DFT results

crystal & space group & case & functional & formation energy E$_f$ [eV] \\
\hline
Ga$_3$NP$_2$ & No. 44 & $\mathrm{Vac_{Ga}}^{×}$ (next to 1 N), 30-atom cell, from the pure elements & MACE-MPA-0+D3(BJ) (machine-learned potential) & 2.94 \\